Computed values

At the HSE06 ΔSCF level, an Al atom (bonded to 4 O at 1.70 to 1.84 Å; 3.0 Å from the defect's centre; 1.9 Å into the amorphous Al2O3 from the interface) at an O vacancy with added S (charge +2; 0.7 Å into the amorphous InGaZnO4 from the interface) in a stack of amorphous Al2O3 on amorphous InGaZnO4 (remark: atoms' shifts narrowly missed their lab check; one small model of the interface; includes a wider rearrangement of the stack; atoms move off their sites; the frozen core made Al's shifts 12% off in test molecules) shows an aluminum 2p binding energy minus its average over the interior of the amorphous Al2O3 lacking the defect of 0.58 eV.
At the HSE06 ΔSCF level, an Al atom (bonded to 1 O at 1.81 Å and 3 N at 1.89 to 1.91 Å; bonded to the added O; 1.7 Å into the Al0.25Ga0.75N from the interface at the N face (000-1) of Al0.25Ga0.75N) at an N dangling bond (backed by two Ga and one Al) with O in place of the N (charge 0; 1.2 Å into the Al0.25Ga0.75N from the interface at the N face (000-1) of Al0.25Ga0.75N) in a stack of Al2O3/Al0.25Ga0.75N(0001) interface (remark: atoms' shifts narrowly missed their lab check; one small model of the interface; the glass has partly ordered; the frozen core made Al's shifts 12% off in test molecules) shows an Al 2p binding energy shift with respect to the same atom without the defect of 0.25 eV.
According to HSE06 ΔSCF on r²SCAN geometries, the (Y_Al + V_O) complex in α-aluminium oxide (space group R-3c) (charge 0, atom: Al with 5 O at 1.84 to 2.01 Å, 1.9 Å from the defect) (remark: such values missed their lab check, which had only other elements) has an Al 2p core-level shift relative to the perfect crystal of -0.83 eV.
According to r²SCAN ΔSCF on HSE06 geometries, an Al atom (bonded to 4 O at 1.73 to 1.85 Å; 2.3 Å from the defect's centre; 3.6 Å into the amorphous Al2O3 from the interface) at an O vacancy (charge 0; 5.2 Å into the amorphous Al2O3 from the interface) in a stack of amorphous Al2O3 on an amorphous SiO2 substrate (remark: atoms' shifts narrowly missed their lab check; one small model of the interface; the frozen core made Al's shifts 12% off in test molecules) has an aluminum 2p binding energy minus its average over the interior of the amorphous Al2O3 lacking the defect of -0.04 eV.
According to HSE06 ΔSCF, an Al atom (bonded to 3 N at 1.76 to 1.89 Å; 2.2 Å from the defect's centre; 1.1 Å into the Al0.25Ga0.75N from the interface at the N face (000-1) of Al0.25Ga0.75N) at an N vacancy (charge +1; 3.3 Å into the Al0.25Ga0.75N from the interface at the N face (000-1) of Al0.25Ga0.75N) in a stack of Si3N4/Al0.25Ga0.75N system (polar Al0.25Ga0.75N orientations) (remark: atoms' shifts narrowly missed their lab check; one small model of the interface; the frozen core made Al's shifts 12% off in test molecules) has an Al 2p binding energy shift with respect to the same atom without the defect of 1.01 eV.
According to r²SCAN ΔSCF on HSE06 geometries, an Al atom (bonded to 4 O at 1.71 to 1.72 Å; 2.2 Å from the defect's centre; 1.5 Å into the amorphous Al2O3 from the interface) at an O vacancy (charge +2; 2.0 Å into the amorphous Al2O3 from the interface) in a stack of amorphous ZrO2 on an amorphous Al2O3 substrate (remark: atoms' shifts narrowly missed their lab check; one small model of the interface; includes a wider rearrangement of the stack; the frozen core made Al's shifts 12% off in test molecules) has an aluminum 2p binding energy minus its average over the interior of the amorphous Al2O3 lacking the defect of -0.23 eV.